Calculated properties

amorphous indium gallium oxide with an atomic In:Ga ratio of 1:2, O atom (bonded to 2 In and 1 Ga; 3.54 Å from the defect) at interstitial H (charge -1; as H on metal; nearest metals In at 1.9 Å, In at 2.0 Å, Ga at 3.2 Å, Ga at 3.2 Å and In at 3.5 Å)
functional: LAK on r2SCAN geometries
remark: such values missed their lab check; a learned potential made the glass; usually not the lowest form at this charge; includes a lasting rearrangement of the glass
quadrupole coupling C_Q of ¹⁷O: 4.74 MHz

the aqueous cleavage of the Si-N bond of SiF3-NHSi(NH2)3 (a cluster model of silicon nitride) by HF, 3 further explicit waters, etchant at 1 mol/L, associative path
functional: PBE0-D3(BJ)/SMD//B3LYP-D4
remark: this method missed its lab check; another path, with a much lower barrier, may be taken instead; ωB97M-V's Si-N barriers are far below those from measured etch rates
Gibbs energy barrier at 25 °C (largest rise from the reactants or any minimum reached first): 44.6 kJ/mol
log10 of the Eyring rate per bond in s⁻¹ (25 °C, 1 mol/L of etchant): 5.0

amorphous indium zinc oxide with an atomic In:Zn ratio of 2:1, hydroxyl's O at interstitial H (charge +1)
functional: HSE06 ΔSCF on r2SCAN geometries
remark: a learned potential made the glass; without the cell's charged background, about 0.2 eV higher per unit of positive charge; some sites aren't minima in HSE06; some sites include a lasting rearrangement of the glass
core-level O 1s binding-energy shift (relative to its element's mean in the defect-free film, mean over 32 sites): 1.53 eV
core-level O 1s binding-energy shift (relative to its element's mean in the defect-free film, lowest of 32 sites): 0.89 eV
core-level O 1s binding-energy shift (relative to its element's mean in the defect-free film, highest of 32 sites): 2.30 eV
core-level O 1s binding-energy shift (relative to its element's mean in the defect-free film, mean over the 5 sites where it's bonded to 2 In): 1.08 eV
core-level O 1s binding-energy shift (relative to its element's mean in the defect-free film, mean over the 10 sites where it's bonded to 2 In and 1 Zn): 1.67 eV
core-level O 1s binding-energy shift (relative to its element's mean in the defect-free film, mean over the 10 sites where it's bonded to 3 In): 1.60 eV

amorphous-phase In<sub>2</sub>O<sub>3</sub>, O atom (bonded to 4 In; 1.75 Å from the defect) at interstitial H (charge -1; as a hydroxyl; nearest metals In at 2.3 Å, In at 2.6 Å, In at 2.7 Å, In at 2.9 Å and In at 3.0 Å)
functional: r2SCAN
remark: not checked against measurements; a learned potential made the glass; metals trap two of the electrons, and in HSE06 such forms are almost never as stable as charge +1; includes a lasting rearrangement of the glass; without the cell's charged background, about 0.2 eV higher per unit of positive charge; with the core hole its sign may differ
initial-state O 1s binding-energy shift (relative to its element's mean in the defect-free film): -0.02 eV
initial-state O 1s binding-energy shift (relative to the same atom without the defect): -0.25 eV

4H-SiC (P63mc), B on C's site next to Mg on Si's site, 4H polytype, charge -1, on the C site with 4 Si at 1.89 Å and the Si site with 4 C at 1.89 to 1.90 Å, atom: B with 3 Si at 1.91 to 1.92 Å and 1 Mg at 2.31 Å, part of the defect
functional: r2SCAN ΔSCF
remark: such values missed their lab check, which had only other elements; less sure, as charge may have moved towards the hole
core-level B 1s binding-energy shift (relative to B on Si's site at charge -1): -2.22 eV
final-state (screening) part of the B 1s shift (relative to B on Si's site at charge -1): -0.80 eV

amorphous In-Ga oxide (In:Ga = 3:1), O atom (bonded to 4 In; 3.56 Å from the defect) at an O vacancy (charge +2; the missing O was bonded to 3 In and 1 Ga; nearest metals In at 2.1 Å, In at 2.2 Å, In at 2.6 Å, Ga at 2.6 Å and In at 3.6 Å)
functional: LAK on r2SCAN geometries
remark: such values missed their lab check; a learned potential made the glass
quadrupole coupling C_Q of ¹⁷O: 2.37 MHz

an extra Rh atom in amorphous silicon oxycarbide with 9% C and no H, Fermi level at mid-gap
functional: HSE06 on r2SCAN geometries
remark: not checked against measurements; the glass is a bond-switching model
most stable charge state: 0.00 e

Al2O3 on cation-terminated In0.5Ga0.5As(001), Al atom (bonded to 4 O at 1.71 to 1.81 Å; 1.9 Å from the defect's centre; 1.9 Å into the amorphous Al2O3 from the interface) at an O vacancy (charge +2; at the interface) in a stack
functional: r2SCAN ΔSCF on HSE06 geometries
remark: atoms' shifts narrowly missed their lab check; one small model of the interface; the alloy is an ordered stand-in; the frozen core made Al's shifts 12% off in test molecules
core-level Al 2p binding-energy shift (relative to the mean line inside the amorphous Al2O3 without the defect): 0.27 eV

trigonal Nb<sub>2</sub>N (P-31m), Ir interstitial
functional: RPBE on r2SCAN geometries
remark: not checked against measurements; a lower, disordered structure isn't counted
solution energy (against bulk Ir): 5.74 eV

zinc blende Al0.75Sc0.25N with Zn on 8.33% of the cation sites and Ti on 8.33% of the cation sites, stress-free, one quasi-random Al28Sc12Ti4Zn4N48 cell
functional: r2SCAN+rVV10
remark: not checked against measurements
lattice constant a: 4.525 Å

2H-MoTe<sub>2</sub> (P6<sub>3</sub>/mmc), Ga at the Mo position
functional: r2SCAN+rVV10
remark: this charge state isn't settled
Bader charge of the Ga atom (defect charge +1): 0.45 e
Bader charge of the Ga atom (defect charge 0): 0.59 e
Bader charge of the Ga atom (defect charge -1): 0.69 e

gaseous HO2, name: hydroperoxyl radical
functional: binary-encounter-Bethe (BEB) theory on G0W0 levels//ωB97X-D3(BJ)
remark: this method missed its lab check
peak total electron-impact ionization cross section: 3.58 Å²

(101) surface of α-cristobalite SiO<sub>2</sub> with 4.9 Q³ silanols/nm², gain peak (mostly the B-O stretch of O bonded to B and Si) in the infrared difference spectrum (after less before, reacting groups only, field normal to the surface, 20 cm-1 line width) of the step B-O-H* + HfCl4 → B-O-HfCl3* + HCl (earlier: BCl3 binds at O-H and loses Cl as HCl, then H2O replaces the grafted group's Cl with OH, releasing HCl (twice)), slab model with a cell area of 1.6 nm²
functional: r2SCAN+rVV10
remark: such values missed their lab check in r2SCAN+rVV10; the product may have lower forms
harmonic wavenumber: 1466 cm-1

Be-doped antipolar orthorhombic Pbca ZrO<sub>2</sub> with 3.12% Be on the cation sites and 1.56% charge-compensating O vacancies on the O sites, ε<sub>xx</sub> = ε<sub>yy</sub> = -2% referred to the polar phase's (111) plane, this phase's own lowest-energy orientation, one SQS realization, Zr<sub>31</sub>BeO<sub>63</sub>
functional: PBEsol
remark: not checked against measurements
shortest edge of the pseudocubic cell: 5.002 Å
middle edge of the pseudocubic cell: 5.050 Å
longest edge of the pseudocubic cell: 5.211 Å

gas-phase dissociative ionization e⁻ + Zr(GeH3)(NMe2)3 → Zr(NMe2)3 + GeH3⁺ + 2 e⁻
functional: ωB97M-V//ωB97X-D3(BJ)
remark: not checked against measurements
thermochemical threshold energy at 0 K: 10.82 eV

gaseous GaMe2(OMe), name: methoxodimethylgallium
functional: binary-encounter-Bethe (BEB) theory on G0W0 levels//ωB97X-D3(BJ)
remark: not checked against measurements
total electron-impact ionization cross section at 70 eV: 14.4 Å²
total electron-impact ionization cross section at 100 eV: 14.2 Å²
total electron-impact ionization cross section at 200 eV: 11.6 Å²
total electron-impact ionization cross section at 500 eV: 7.13 Å²
total electron-impact ionization cross section at 1000 eV: 4.44 Å²

substitutional C on the O site plus added H near the a-SiO<sub>2</sub>/a-InGaZnO<sub>4</sub> heterointerface (interface model 2), distance from interface 1 into the amorphous InGaZnO<sub>4</sub>: 3.7 Å
functional: TASK
remark: one site in one model; a metastable level in HSE06; the glass itself may hold the carrier; the passivant doesn't stay bonded at the defect; includes a wider rearrangement of the stack; an unsure charge correction; its depth differs with its charge; the same calculation in HSE06 missed its lab check
transition level above valence band of amorphous InGaZnO4 (+7/+5): 1.95 eV
transition level above valence band of amorphous InGaZnO4 (+5/+3): 1.85 eV

cubic Al<sub>3</sub>Sc (Pm-3m), V_Sc–Br complex, Br in 12-fold Al coordination
functional: r2SCAN
remark: rough, from a coarse k-mesh
relaxation volume: 10.2 Å³

bare Pd(111), C atom (in CH3In; bonded to 3 H and In) of reacted InMe3 (split into CH3In (on Pd) and 2 × CH3 (on Pd)), coverage 0.95 per nm²
functional: r2SCAN on r2SCAN+rVV10 geometries
remark: other products may be lower
Bader charge of C (ground state): -0.39 e

Si(001) with an overlayer of Al<sub>2</sub>O<sub>3</sub>, Al atom (bonded to 3 O at 1.73 to 1.88 Å and 1 Al at 2.81 Å; 1.5 Å from the defect's centre; 3.4 Å into the amorphous Al2O3 from the interface) at an O vacancy (charge 0; 4.3 Å into the amorphous Al2O3 from the interface) in a stack
functional: r2SCAN ΔSCF on HSE06 geometries
remark: atoms' shifts narrowly missed their lab check; one small model of the interface; the frozen core made Al's shifts 12% off in test molecules
core-level Al 2p binding-energy shift (relative to the same atom without the defect): -0.72 eV

interstitial C defect in the near-interface region of a SiO<sub>2</sub>/4H-SiC(1-100) stack, at a depth of 5.7 Å in amorphous SiO<sub>2</sub> from interface 1, first shell of 1 O + 1 Si for defect charge +2 and 1 O + 2 Si for -2
functional: r2SCAN
remark: one site in one model; includes a wider rearrangement of the stack; its depth differs with its charge; the same calculation in HSE06 missed its lab check
effective correlation energy U (charge +1): 0.20 eV

amorphous In-Ga-Zn oxide (In:Ga:Zn = 3:1:1), O atom (bonded to 1 In, 1 Ga and 2 Zn; 2.54 Å from the defect) at an O vacancy with one H 3.9 Å away (charge +1; as H on metal; the missing O was bonded to 1 In and 3 Zn; the metals nearest to the vacant site are Zn at 2.0 Å, Zn at 2.1 Å, Zn at 2.4 Å, In at 2.5 Å and In at 3.0 Å)
functional: r2SCAN
remark: not checked against measurements; a learned potential made the glass; without the cell's charged background, about 0.2 eV higher per unit of positive charge; with the core hole its sign may differ
initial-state O 1s binding-energy shift (relative to its element's mean in the defect-free film): 0.12 eV
initial-state O 1s binding-energy shift (relative to the same atom without the defect): 0.34 eV

surface reaction HCOOH_ads → CHOH_ads + O_ads on Mo(321) with 5.4 × 10¹⁴ cm⁻² of preadsorbed I, periodic surface cell of 1.11 square nanometres
functional: harmonic transition-state theory on RPBE//rev-vdW-DF2
remark: the layer rearranges into a higher form than its reference, and a lower one may exist
log10 of the backward rate constant in s⁻¹ (300 °C, per site at unit coverages): 3.2

bare wurtzite ZnO(10-10), ordered monolayer of the phosphonic acid C2H7O3P (R-PO(OH)2 → RPO3H* + H*, R = ethyl, H* on a surface anion), grafting density 2.39 molecules/nm², 2 per simulation cell
functional: r2SCAN+rVV10 on rev-vdW-DF2 geometries
remark: not checked against measurements; protons moved, so the layer isn't quite the equation's product
reaction energy per molecule (from the uncoated surface and the gas, negative if favourable): -3.74 eV

HfO2 (Pca21), Sr on Hf's site next to Sr on Hf's site, charge 0, spin 1, about C1 symmetry, nucleus: Sr with 8 O at 2.31 to 3.09 Å, part of the defect, 3.35 Å from the atom with the most spin
functional: PBEsol on HSE06 geometries
remark: the electron may be partly the host's own; the isotropic part lacks core polarization
isotropic ⁸⁷Sr hyperfine coupling a: 0.12 MHz
axial ⁸⁷Sr hyperfine coupling b (A∥ = a + 2b): -0.04 MHz

β-Ga<sub>2</sub>O<sub>3</sub> (C2/m) containing Nb_Ga defects at 6.3×10²⁰ cm⁻³ (1.67% of all Ga sites), neutral dopants periodically arranged on C<sub>s</sub> sites with 6-fold oxygen coordination, undoped lattice constants from r2SCAN, SOC omitted
functional: TASK on r2SCAN geometries
remark: not checked against measurements; dopant states pin the Fermi level, so the carrier count is an estimate
mean energy of the second-lowest majority-spin Nb d level in the conduction band (above the valence band edge): 5.02 eV
bottom of the second-lowest majority-spin Nb d level in the conduction band (above the valence band edge): 5.01 eV
top of the second-lowest majority-spin Nb d level in the conduction band (above the valence band edge): 5.02 eV
filling of the second-lowest majority-spin Nb d level in the conduction band: 0.0 %
share on Nb of the second-lowest majority-spin Nb d level in the conduction band: 76 %

Ta5N6 (P63/mcm), H migration by the interstitial mechanism, no tunneling, in the fastest direction, along [001]
functional: RPBE + harmonic transition-state theory on rescaled r2SCAN geometries and vibrations
remark: not checked against measurements; the real crystal is probably full of vacancies, unlike this ideal one; most of the impurity would be trapped at vacancies, so a measured diffusivity would be lower
log10 of the diffusivity in m²/s (100 °C): -24.5
log10 of the diffusivity in m²/s (400 °C): -16.2
log10 of the diffusivity in m²/s (800 °C): -12.2
activation energy of diffusion (Arrhenius slope at 400 °C): 1.40 eV
log10 of the diffusion prefactor D0 in m²/s (400 °C): -5.7

beta-Si<sub>3</sub>N<sub>4</sub> (0001) (clean surface), C atom (bonded to N and 3 C; C-N 1.50 Å, C-C 1.53 Å) of intact adsorbed W(NtBu)2(NMe2)2, at a coverage of 0.67/nm²
functional: r2SCAN ΔSCF on r2SCAN+rVV10 geometries
remark: not checked against measurements; the surface is metastable, as it has a lower form; partly dissociated, with a bond stretched by over 18%
core-level C 1s binding-energy shift (relative to C bonded to N and 3 C in gaseous W(NtBu)2(NMe2)2): 0.46 eV
initial-state part of the C 1s shift (relative to C bonded to N and 3 C in gaseous W(NtBu)2(NMe2)2): 1.44 eV
final-state (screening) part of the C 1s shift (relative to C bonded to N and 3 C in gaseous W(NtBu)2(NMe2)2): -0.98 eV

clean (0001)-oriented α-Al<sub>2</sub>O<sub>3</sub> slab, reaction Al* + 3 HCl(g) + DME(g) → Al vacancy holding 3 H + AlCl3(DME)(g) (DME = 1,2-dimethoxyethane) at a top Al atom (originally bonded to 3 O), in-plane supercell area: 1.37 nm2
functional: RPBE//r2SCAN+rVV10
remark: not checked against measurements
overall reaction energy per atom removed: -2.01 eV

Si(100)-(2×1), with one H on each dimer atom, etch step (*Si)2(*SiH)SiH + CF3(g) → (*Si)2(*SiH)Si• + CHF3(g) (CF3• taking H), 1.18 nm² cell
functional: transition-state theory on rev-vdW-DF2//r2SCAN+rVV10
remark: r2SCAN+rVV10 missed its lab check on barriers; semilocal DFT tends to lower or remove radicals' barriers
log10 of the rate of crossing the barrier in s⁻¹ (from the gas at 1 Torr, per free site, 250 °C): 4.3
log10 of the rate of crossing the barrier in s⁻¹ (from the gas at 1 Torr, per free site, 600 °C): 3.9

WO<sub>3</sub>(C<sub>6</sub>H<sub>5</sub>O<sub>3</sub>)(OH)²⁻ (aq), octahedral, singlet, ligand bound by 1 carbonyl O and 1 phenolic O; ligand, in any protonation state: maltolate
functional: B3LYP-D4/C-PCM with 12 explicit outer waters
mean bond length from W to the ligand's phenolic O: 2.177 Å
mean bond length from W to the ligand's carbonyl O: 2.293 Å
mean bond length from W to oxo: 1.793 Å
mean bond length from W to hydroxide: 2.053 Å
number of hydrogen bonds donated to the outer waters: 0.00
number of hydrogen bonds accepted from the outer waters: 10

gaseous PMe2(NiPr2), name: (diisopropylamino)dimethylphosphine
functional: binary-encounter-Bethe (BEB) theory on Hartree-Fock orbitals with an ωB97M-V threshold
remark: not checked against measurements
total electron-impact ionization cross section at 8 eV: 0.0406 Å²
total electron-impact ionization cross section at 10 eV: 0.711 Å²
total electron-impact ionization cross section at 12 eV: 1.52 Å²
total electron-impact ionization cross section at 15 eV: 3.55 Å²
total electron-impact ionization cross section at 20 eV: 9.53 Å²
total electron-impact ionization cross section at 30 eV: 18.5 Å²